First-principles data

amorphous SiO2 with 4.1 OH/nm², (cyclopentadienyl)tris(dimethylamido)hafnium adsorbed on a full inhibitor layer of methanesulfonic acid (bound by MeSO3H + OH* → CH3SO3* + H2O; 3.4 per nm²), in-plane cell area 1.45 nm²
functional: rev-vdW-DF2//r2SCAN+rVV10
remark: not checked against measurements; one patch of a glass that a learned potential made; the slab has a lower form
molecular adsorption energy, E(surface + molecule) − E(surface) − E(molecule): -0.68 eV